- Ce<sub>4</sub>Ni<sub>3</sub>Ga (Pmm2, orthorhombic), (001) slab, slab: large: r2SCAN meta-GGA oxygen adsorption energy calculated with the r²SCAN functional -2.36 eV
- niobium tetratelluride (P4/mcc, tetragonal), face: (0 0 1): r2SCAN+rVV10, with faces that a learned potential relaxed and DFT didn't energy of formation of a 5 nm nanocrystal based on surface slabs optimised with an ML potential instead of DFT -0.280 eV/atom
- HfZr<sub>2</sub>N<sub>2</sub> (Immm, orthorhombic): r2SCAN meta-GGA E<sub>form</sub> -1.57 eV/atom
- Cs2Mn3S4 (Ibam): HSE06 hybrid DFT calculated E<sub>g</sub> 3.41 eV